Calculated properties

crystal, symmetry, case, method, remark, result
the gas-phase reaction InF3(SMe2) → InF3 + Me2S, -, -, a collision-limit estimate on ωB97M(2)//PBE0-D3(BJ), not checked against measurements, log10 of an upper bound on the high-pressure rate constant in s⁻¹ (200 °C) 3.4; log10 of an upper bound on the high-pressure rate constant in s⁻¹ (300 °C) 5.8; log10 of an upper bound on the high-pressure rate constant in s⁻¹ (400 °C) 7.5
protolytic elimination of HCl from RhCl(CO)2 + HCOOH to form Rh(HCOO)(CO)2 in the gas phase, -, -, transition-state theory with Eckart tunneling on ωB97M-V//ωB97X-D3(BJ), "this method missed its lab check on rates; overstated, as the saddle lies below the reactants", "log10 of the rate constant in cm³ molecule⁻¹ s⁻¹ (100 °C, high-pressure limit) -11.0; log10 of the rate constant in cm³ molecule⁻¹ s⁻¹ (200 °C, high-pressure limit) -11.9; log10 of the rate constant in cm³ molecule⁻¹ s⁻¹ (300 °C, high-pressure limit) -12.4; log10 of the rate constant in cm³ molecule⁻¹ s⁻¹ (400 °C, high-pressure limit) -12.8"
acac* + NH3* → Hacac* + NH2* on Ru(10-15), -, "Hacac: acetylacetone (enol), acac: acetylacetonate", RPBE//rev-vdW-DF2, not checked against measurements, reaction energy (each species adsorbed separately) 0.14 eV
chlorine-passivated Si(100)-2×1 surface with one chlorine atom on each dimer atom, -, "etch step (*Si)2(*SiCl)Si• + NF3(g) → (*Si)2(*SiCl)SiF + NF2(g) (the dangling bond taking F from NF3), periodic slab with a lateral area of 1.18 nm²", r²SCAN+rVV10, this method missed its lab check on barriers; semilocal DFT tends to lower or remove radicals' barriers, "activation barrier (from the adsorbed state) 0.12 eV; transition-state energy (relative to the separated reactants) -0.06 eV; reverse barrier (from the adsorbed products) 3.28 eV; overall barrier (largest rise from any state to a later one, desorption included) 0.15 eV"
bixbyite In2O3, Ia-3, "vacancy of In, charge 0, spin 1/2, on the In site with 6 O at a mean 2.19 Å, about C2 symmetry, nucleus: In with 6 O at 2.11 to 2.22 Å, 4.83 Å from the atom with the most spin, mean of 2 alike", r²SCAN on HSE06 geometries, the isotropic part lacks core polarization, isotropic ¹¹⁵In hyperfine coupling a -4.02 MHz; axial ¹¹⁵In hyperfine coupling b (A∥ = a + 2b) 0.80 MHz
the gas-phase silylation VOCl3 + Si2H6 → VO(SiH3)Cl2 + SiH3Cl, -, -, PW6B95-D3(BJ)//ωB97X-D3(BJ), not checked against measurements, "activation enthalpy at 298 K (from separated reactants, singlet path) 120.7 kJ/mol"
amorphous SiO2 with Si-bound CH3 groups at an areal density of 4.1 nm⁻², -, "reaction MoCl5 → MoCl4(CH3)* + Cl* (in which the surface's Si-C bond parts, with what it took from the surface in brackets), lateral cell area: 1.45 nm²", HSE06-D3(BJ)//r²SCAN+rVV10, r2SCAN+rVV10 missed its lab check on barriers; may include the release of crowding strain; one patch of a glass that a learned potential made; the slab may have a lower form, activation barrier (from the adsorbed state) 2.17 eV; transition-state energy (relative to the separated reactants) 1.42 eV
a-Ga-Zn-O (Ga:Zn = 1:2) containing an H_i defect, -, "156-atom cell, configuration 6, Fermi energy at the conduction band edge, ½H2 reference", DD-PBE0, "a learned potential made the glass; the activation energy is too high, to judge by measurements; a lower path may be missing", lowest formation energy plus long-range migration barrier (charge +1) 1.31 eV